{"compound": "In2Te2S", "space_group": "Cc, no. 9", "system": "temperature: 300", "method": "r2SCAN+rVV10", "r2SCAN Boltzmann-transport lattice thermal conductivity κ_l along the best-conducting direction at room temperature [W/(m·K)]": 2.92, "isotropic average of the lattice thermal conductivity tensor at room temperature without isotopic disorder (phonon Boltzmann equation, r2SCAN meta-GGA) [W/(m·K)]": 2.30, "fractional four-phonon contribution to the inverse lifetime of heat-carrying phonons at room temperature from Boltzmann transport theory at the r2SCAN level [%]": 13.7, "r2SCAN BTE mean free path Λ_50 at 50% thermal conductivity accumulation at room temperature [nm]": 58.0, "lattice thermal conductivity along the a axis at room temperature from the Boltzmann transport equation with r2SCAN [W/(m·K)]": 2.61, "lattice thermal conductivity along the b axis at room temperature (BTE, r2SCAN) [W/(m·K)]": 1.74}
{"compound": "lead neodymium oxide (PbNd3O6)", "space_group": "R-3, no. 148", "method": "DFT-r2SCAN", "r2SCAN Boltzmann-transport lattice thermal conductivity κ_l along the best-conducting direction at room temperature [W/(m·K)]": 4.33}
{"compound": "BaGa2SiS6", "space_group": "P1, no. 1", "method": "DFT-r2SCAN", "r2SCAN Boltzmann-transport lattice thermal conductivity κ_l along the best-conducting direction at room temperature [W/(m·K)]": 1.18}
{"compound": "MgBeSi2As4", "space_group": "I-4", "method": "DFT-r2SCAN", "r2SCAN Boltzmann-transport lattice thermal conductivity κ_l along the best-conducting direction at room temperature [W/(m·K)]": 30.64}
{"compound": "KLiCdTe2", "space_group": "I-4m2", "system": "temperature: 300", "method": "r2SCAN+rVV10", "r2SCAN Boltzmann-transport lattice thermal conductivity κ_l along the best-conducting direction at room temperature [W/(m·K)]": 1.06, "isotropic average of the lattice thermal conductivity tensor at room temperature without isotopic disorder (phonon Boltzmann equation, r2SCAN meta-GGA) [W/(m·K)]": 0.94, "fractional four-phonon contribution to the inverse lifetime of heat-carrying phonons at room temperature from Boltzmann transport theory at the r2SCAN level [%]": 20.0, "r2SCAN BTE mean free path Λ_50 at 50% thermal conductivity accumulation at room temperature [nm]": 12.3, "lattice thermal conductivity along the a axis at room temperature from the Boltzmann transport equation with r2SCAN [W/(m·K)]": 1.06, "lattice thermal conductivity along the b axis at room temperature (BTE, r2SCAN) [W/(m·K)]": 1.06}
{"compound": "zirconium tin oxide (Zr3SnO8)", "space_group": "P-43m, no. 215", "method": "DFT-r2SCAN", "r2SCAN Boltzmann-transport lattice thermal conductivity κ_l along the best-conducting direction at room temperature [W/(m·K)]": 4.08}
{"compound": "strontium oxide (SrO3)", "space_group": "Aea2, no. 41", "method": "DFT-r2SCAN", "r2SCAN Boltzmann-transport lattice thermal conductivity κ_l along the best-conducting direction at room temperature [W/(m·K)]": 2.64, "κ_L(isotopically pure)/κ_L(natural) − 1 (r2SCAN, 300 K) [%]": 0.11}
{"compound": "calcium zirconium selenide (Ca6ZrSe8)", "space_group": "Fm-3m, no. 225", "method": "DFT-r2SCAN", "r2SCAN Boltzmann-transport lattice thermal conductivity κ_l along the best-conducting direction at room temperature [W/(m·K)]": 4.08}
{"compound": "Ag2GaBSe4", "space_group": "I-4, no. 82", "method": "DFT-r2SCAN", "r2SCAN Boltzmann-transport lattice thermal conductivity κ_l along the best-conducting direction at room temperature [W/(m·K)]": 0.76}
{"compound": "rubidium calcium antimonide (RbCaSb)", "space_group": "P4/nmm, no. 129", "method": "DFT-r2SCAN", "r2SCAN Boltzmann-transport lattice thermal conductivity κ_l along the best-conducting direction at room temperature [W/(m·K)]": 1.69}
{"compound": "barium indium nitride (Ba3InN)", "space_group": "Amm2, no. 38", "system": "temperature: 300", "method": "DFT-r2SCAN", "remark": "without scattering by electrons or spins; metallic, and in good metals electrons carry most of the heat; the lattice part leaves out scattering by electrons, so may be too high", "r2SCAN Boltzmann-transport lattice thermal conductivity κ_l along the best-conducting direction at room temperature [W/(m·K)]": 1.12, "isotropic average of the lattice thermal conductivity tensor at room temperature without isotopic disorder (phonon Boltzmann equation, r2SCAN meta-GGA) [W/(m·K)]": 1.00, "lattice thermal conductivity along the a axis at room temperature from the Boltzmann transport equation with r2SCAN [W/(m·K)]": 1.12, "lattice thermal conductivity along the b axis at room temperature (BTE, r2SCAN) [W/(m·K)]": 0.94, "c-axis phonon thermal conductivity κ_ph at room temperature (Boltzmann transport equation, r²SCAN meta-GGA) [W/(m·K)]": 0.92}
{"compound": "HfSi2O6", "space_group": "P4_2/mnm, no. 136", "system": "temperature: 300, grain: 20", "method": "DFT-r2SCAN", "r2SCAN Boltzmann-transport lattice thermal conductivity κ_l along the best-conducting direction at room temperature [W/(m·K)]": 8.69, "isotropic average of the lattice thermal conductivity tensor at room temperature without isotopic disorder (phonon Boltzmann equation, r2SCAN meta-GGA) [W/(m·K)]": 8.27, "fractional four-phonon contribution to the inverse lifetime of heat-carrying phonons at room temperature from Boltzmann transport theory at the r2SCAN level [%]": 4.1, "r2SCAN BTE mean free path Λ_50 at 50% thermal conductivity accumulation at room temperature [nm]": 14.4, "lattice thermal conductivity along the a axis at room temperature from the Boltzmann transport equation with r2SCAN [W/(m·K)]": 7.98, "lattice thermal conductivity along the b axis at room temperature (BTE, r2SCAN) [W/(m·K)]": 7.98}
{"compound": "SrMg2N2", "space_group": "P-3m1", "method": "DFT-r2SCAN", "r2SCAN Boltzmann-transport lattice thermal conductivity κ_l along the best-conducting direction at room temperature [W/(m·K)]": 12.05}
{"compound": "Cd2TeSe", "space_group": "R3m, no. 160", "method": "r2SCAN+rVV10", "r2SCAN Boltzmann-transport lattice thermal conductivity κ_l along the best-conducting direction at room temperature [W/(m·K)]": 3.44}
{"compound": "cesium hexachloropalladate(IV) (Cs2PdCl6)", "space_group": "Fm-3m, no. 225", "method": "r2SCAN+rVV10", "r2SCAN Boltzmann-transport lattice thermal conductivity κ_l along the best-conducting direction at room temperature [W/(m·K)]": 1.09, "increase in lattice thermal conductivity on isotopic purification at room temperature (dispersion-corrected r2SCAN) [%]": 0.6}
{"compound": "Zn5Te4S", "space_group": "R3m", "method": "DFT-r2SCAN", "r2SCAN Boltzmann-transport lattice thermal conductivity κ_l along the best-conducting direction at room temperature [W/(m·K)]": 6.10}